Crystal; Symmetry; Case; Method; Remark; Result
HfTiCo2B6; C2/m; -; r2SCAN meta-GGA; -; density of electronic states g(E) within roughly 0.4 eV on either side of the Fermi level 0.229 states/eV per atom
La18Ir3CoNi2; P-1; under an applied pressure of 6 GPa; SOGGA; -; density of electronic states g(E) within roughly 0.4 eV on either side of the Fermi level 1.075 states/eV per atom
TiNb2AlC2; P63/mmc; -; r²SCAN+SOC; -; density of electronic states g(E) within roughly 0.4 eV on either side of the Fermi level 0.289 states/eV per atom
Nb4Ru4CN3; I4mm; -; DFT (PBEsol); -; density of electronic states g(E) within roughly 0.4 eV on either side of the Fermi level 0.685 states/eV per atom
CrSbS2; C2/m; -; DFT (PBEsol); doubtful: it relaxed to a cell whose proportions differ from the given one's by over 8%; "density of electronic states g(E) within roughly 0.4 eV on either side of the Fermi level 0.288 states/eV per atom; largest local magnetic moment (spin contribution) 2.622 μB"
MgPt2Si2; Cmcm; cell parameters taken from MgNi2Si2; r2SCAN meta-GGA; -; density of electronic states g(E) within roughly 0.4 eV on either side of the Fermi level 0.251 states/eV per atom
Fe2Pt5Zn; I4/mmm; spins ferromagnetic; HSE12; -; "density of electronic states g(E) within roughly 0.4 eV on either side of the Fermi level 0.285 states/eV per atom; spin polarisation near the Fermi level -15.02 %; largest local magnetic moment (spin contribution) 3.756 μB"
Ta8NbV5; Pm; [100] axis strained uniaxially by -1%; DFT (PBEsol); -; "density of electronic states g(E) within roughly 0.4 eV on either side of the Fermi level 1.450 states/eV per atom; E_strain 0.667 meV per atom; uniaxial tensile stress (negative in compression) -1.341 GPa"